DFT results

Calculations on Ge on Si's site near the interface of SiO2 on Si0.75Ge0.25(110) strained to Si (at a depth of 5.0 Å in amorphous SiO2 from interface 1, 4-fold coordinated by O) with DFT-HSE06 (remark: one site in one model; shallow levels aren't counted) yield a defect charge q stable over the whole Si0.75Ge0.25 bandgap of 0.00 e.

With HISS, we obtain for Ga on Si's site near the interface of pseudomorphic Si0.75Ge0.25 on Si(001) (2.0 Å on the Si side of interface 1, site bonded to 4 Si atoms) (remark: one site in one model; shallow levels aren't counted) a defect charge q stable over the whole Si0.75Ge0.25 bandgap of -1 e.

Calculations on a Si dangling bond (backed by two Si and one Ge) with added SH near the interface of HfO2/SiO2 on Si0.75Ge0.25(001) strained to Si (0.5 Å beneath interface 1 in Si0.75Ge0.25, upper (001) Si0.75Ge0.25–SiO2 interface) with HISS (remark: one site in one model; shallow levels aren't counted; a lower structure may be missing; its depth differs with its charge) yield a defect charge q stable over the whole Si0.75Ge0.25 bandgap of 0.00 e.